Ga$_{2}$SbF (P$\bar{6}$m2) / rev-vdW-DF2 / N(E) within ~0.2 eV of E$_{F}$ 0.213 states/eV per atom
CdHgTe$_{2}$ (Pmc2$_{1}$), uniaxial [100] strain of +3.6%, laterally clamped / AM05 / energy difference ΔE with respect to the unstrained lattice 8.000 meV per atom / applied uniaxial stress (σ > 0 for tension) 1.992 GPa
Hg6SeTe5 (P3m1), +2.4% shear strain between [1-100] and [0001] / Stillinger-Weber (force field) / energy difference ΔE with respect to the unstrained lattice 0.785 meV per atom / shear component of the stress tensor 0.320 GPa
TiCo$_{2}$Al (P4/mmm), uniaxially strained by -4.5% along [001] / DFT-r2SCAN / mean atomic volume 12 Å³ per atom
ScGa$_{2}$PO$_{7}$ (Cm), uniaxially strained by +1.5% along [010] / DFT-PBE / CBM effective mass 0.47 m₀
Cd3Zn3S5Se (P3m1) / DFT-r2SCAN (remark: doubtful: it includes the strain energy of another functional's geometry) / ΔE$_{f}$ -0.8 eV atom⁻¹
bunsenite (nickelous oxide), -0.75% (001) biaxial strain / LDA (VWN) (remark: not the ground state) / magnetic moment per atom 0.0 Bohr magnetons per atom
W3HfO8 (P2/m) / DFT-r2SCAN / N(E) within ~0.4 eV of E$_{F}$ 0.367 states/eV per atom
LiTe$_{2}$O$_{6}$ (Fd$\bar{3}$m) / DFT-PBE / N(E) within ~0.4 eV of E$_{F}$ 0.080 states/eV per atom
TiSn (P63/mmc) / rev-vdW-DF2 / mean atomic volume 27 Å³ per atom
Ir$_{2}$NiCuAl$_{4}$ (Cmmm) / DFT (LDA) (remark: without LO-TO splitting) / highest phonon wavenumber at q = 0 (without LO–TO splitting) 436 cm^-1
ZrCd$_{2}$ (Fd$\bar{3}$m) / DFT-PBEsol (remark: without LO-TO splitting) / highest phonon wavenumber at q = 0 (without LO–TO splitting) 252 cm^-1
Ga$_{4}$Se$_{3}$S (P3m1), uniaxial [1$\bar{1}$00] strain of +2%, laterally clamped / PBEsol+D3(BJ) / CBM effective mass 0.11 m₀
Hf$_{2}$ZrS$_{6}$ (Immm) / DFT-PBE / N(E) within ~0.2 eV of E$_{F}$ 0.178 states/eV per atom
Al$_{4}$Se$_{3}$S (P3m1) / r2SCAN+D4 / orientationally averaged effective hole mass (harmonic average) 0.549 m₀
Nb5CN4 (P-6m2) / MACE-MPA-0 (machine-learned potential) / bulk modulus 360 GPa
SiC$_{4}$ (R3m), +1% (0001) biaxial strain / DFT-PBE / energy difference ΔE with respect to the unstrained lattice 3.192 meV per atom / average in-plane stress (tensile positive) 6.867 GPa
YAuO2 (P63/mmc), +1.5% biaxial strain in the (0001) plane / DFT-PBE / mean atomic volume 17 Å³ per atom
L12 MnZn$_{3}$ (Pm$\bar{3}$m), ↑↓↑↓ spin stacking of (110) planes / DFT-PBEsol / magnetic moment per atom 0.0 Bohr magnetons per atom
Sc$_{2}$YN$_{3}$ (P$\bar{3}$m1) / PET-OMAD-S (machine-learned potential) / stiffness matrix element C44 148.3 GPa
Li$_{4}$NbCu$_{3}$O$_{8}$ (C2/m), +1.5% (001) biaxial strain / MACE-MPA-0 (machine-learned potential) / energy difference ΔE with respect to the unstrained lattice 2.795 meV per atom / average in-plane stress (tensile positive) 2.920 GPa
Ge$_{2}$InSbTe$_{5}$ (P3m1), uniaxial [1$\bar{1}$00] strain of +1.6%, laterally clamped / rev-vdW-DF2 / N(E) within ~0.2 eV of E$_{F}$ 0.327 states/eV per atom / energy difference ΔE with respect to the unstrained lattice 1.484 meV per atom / applied uniaxial stress (σ > 0 for tension) 0.942 GPa
V$_{3}$PdZn$_{8}$ (P4/mmm) / DFT-r2SCAN (remark: not the ground state; doubtful: it includes the strain energy of another functional's geometry) / ΔE$_{f}$ -0.1 eV atom⁻¹
Co$_{2}$Pd$_{2}$Mn (R3m), -1.2% (0001) biaxial strain / DFT-PBEsol (remark: doubtful) / magnetic moment per atom 1.5 Bohr magnetons per atom